We ran r2SCAN on intermetallic La₃MgCu₂ (P4/mmm, no. 123) and found that its field gradient Vzz (Mg) is -0.05 ×10²¹ V/m², its field gradient's asymmetry (Mg) is 0.00, its quadrupole coupling size (Mg) is 0.221 MHz, its highest NQR line (Mg) is 0.066 MHz, its field gradient Vzz (Cu) is -0.26 ×10²¹ V/m² and its field gradient's asymmetry (Cu) is 0.00. When Mg2Ir (I4/mcm) is calculated with r2SCAN, the field gradient Vzz (Mg) is -3.41 ×10²¹ V/m², the field gradient's asymmetry (Mg) is 0.84, the quadrupole coupling size (Mg) is 16.4 MHz and the highest NQR line (Mg) is 4.46 MHz. When NaSbBr₄ (C2/c, no. 15) is calculated with r2SCAN+rVV10, the field gradient Vzz (Na) is -0.36 ×10²¹ V/m², the field gradient's asymmetry (Na) is 0.86, the quadrupole coupling size (Na) is 0.909 MHz, the highest NQR line (Na) is 0.508 MHz, the field gradient Vzz (Sb) is 11.9 ×10²¹ V/m² and the field gradient's asymmetry (Sb) is 0.94. We ran r2SCAN on intermetallic CaSc₂Zn₉ (R3̄m, no. 166) and found that its field gradient Vzz (Ca) is 0.76 ×10²¹ V/m², its field gradient's asymmetry (Ca) is 0.00, its quadrupole coupling size (Ca) is 0.751 MHz, its highest NQR line (Ca) is 0.161 MHz, its field gradient Vzz (Sc) is 0.80 ×10²¹ V/m² and its field gradient's asymmetry (Sc) is 0.00. We ran r2SCAN on intermetallic BaRuZn₂In (P4/mmm, no. 123) and found that its field gradient Vzz (Ba) is -0.90 ×10²¹ V/m², its field gradient's asymmetry (Ba) is 0.00, its quadrupole coupling size (Ba) is 5.14 MHz, its highest NQR line (Ba) is 2.57 MHz, its field gradient Vzz (Zn) is -10.8 ×10²¹ V/m² and its field gradient's asymmetry (Zn) is 0.02. When intermetallic CoPt₆Cu (Fm3̄m, no. 225) is calculated with r2SCAN, the field gradient Vzz (Co) is 0.00 ×10²¹ V/m² and the field gradient Vzz (Cu) is 0.00 ×10²¹ V/m². When the rubidium lithium protactinium sulfide Rb₄LiPa₃S₈ (R3̄m, no. 166) is calculated with r2SCAN+rVV10, the field gradient Vzz (Li) is 0.02 ×10²¹ V/m². We ran r2SCAN on the lanthanum yttrium aluminum silicide LaYAlSi (Amm2, no. 38) and found that its field gradient Vzz (La) is -2.17 ×10²¹ V/m², its field gradient's asymmetry (La) is 0.67, its quadrupole coupling size (La) is 10.8 MHz, its highest NQR line (La) is 2.20 MHz, its field gradient Vzz (Y) is 1.95 ×10²¹ V/m² and its field gradient's asymmetry (Y) is 0.79.